Computed values

Compound & Symmetry & Functional & Result \\
\hline
K$_{3}$Hg$_{2}$PaSe$_{6}$ (potassium mercury protactinium selenide) & C2/m & r²SCAN+rVV10 & average Bader charge of K 0.80 e; average Bader charge of Hg 0.43 e; average Bader charge of Pa 2.19 e; average Bader charge of Se -0.91 e \\
Rb2RuO2F4 & C2/m & r2SCAN & average Bader charge of Rb 0.92 e; average Bader charge of Ru 2.39 e; average Bader charge of O -0.72 e; average Bader charge of F -0.69 e \\
V$_{4}$Co$_{2}$Si$_{5}$ (vanadium cobalt silicide) & Ibam & r2SCAN & average Bader charge of V 0.88 e; average Bader charge of Co -0.45 e; average Bader charge of Si -0.53 e \\
intermetallic In$_{3}$Sn & C2/m & r2SCAN & average Bader charge of In 0.04 e; average Bader charge of Sn -0.13 e \\
VRhB$_{3}$ (vanadium rhodium boride) & Cmcm & r2SCAN & average Bader charge of V 1.34 e; average Bader charge of Rh -0.10 e; average Bader charge of B -0.41 e \\
RbSr2IO6 & P21/c & r2SCAN & average Bader charge of Rb 0.85 e; average Bader charge of Sr 1.65 e; average Bader charge of I 3.63 e; average Bader charge of O -1.30 e \\
Li$_{8}$GeO$_{6}$ & P6$_{3}$cm & r2SCAN & average Bader charge of Li 0.88 e; average Bader charge of Ge 2.38 e; average Bader charge of O -1.57 e \\
RbAgMgS$_{2}$ (rubidium silver magnesium sulfide) & Cmme & r²SCAN+rVV10 & average Bader charge of Rb 0.84 e; average Bader charge of Ag 0.21 e; average Bader charge of Mg 1.66 e; average Bader charge of S -1.35 e \\